Calculated properties

BiZnVO5 (P21/c) by r2SCAN → electron mass (along b) 3.2 m_e, electron mass (at 16° from c) 5.3 m_e, electron mass (at 16° from the normal to the bc plane) 19 m_e
Hf₂PS (R3m) by r2SCAN → wavelength (dip in reflectance) 400 nm, reflectance (dip in reflectance) 29 %
Mg₁₄ZrSn (Amm2) by r2SCAN → bulk modulus 46 GPa
Fe4CoB2P (I4/mcm) by r2SCAN → mean Bader charge (Fe) 0.47 e, mean Bader charge (Co) 0.16 e, mean Bader charge (B) -0.57 e, mean Bader charge (P) -0.91 e
CaAg2GeF8 (P2/m) by r2SCAN → nearest neighbours (Ge–F) 1.78 Å, nearest neighbours (Ca–F) 2.18 Å, nearest neighbours (Ag–F) 2.34 Å
In₆SnBi₂ (C2/m) by r2SCAN+rVV10 → nearest neighbours (In–In) 3.05 Å, nearest neighbours (In–Bi) 3.10 Å, nearest neighbours (In–Sn) 3.14 Å
Rh₅Sn₃ (Cmmm) by r2SCAN → states at Fermi level with spin-orbit coupling 0.58 per eV per atom
Fe₄Ni₃ (I4/mmm) by r2SCAN → absorption of a small sphere in water (400 to 700 nm) 16 μm²/μm³, absorption of a small sphere in water (700 to 1350 nm) 5.0 μm²/μm³
MgCdSnO4 (Imma) by r2SCAN → formation energy -2.04 eV/atom
OsOCl2 (Immm) by r2SCAN+rVV10 → mean Bader charge (Os) 1.73 e, mean Bader charge (O) -0.93 e, mean Bader charge (Cl) -0.40 e
C8H22I4N2Pb (P21/c) by r2SCAN+rVV10 → bulk modulus 12 GPa
KCuFe2Cl8 (P-3) by r2SCAN+U+rVV10 → calculated band gap 1.00 eV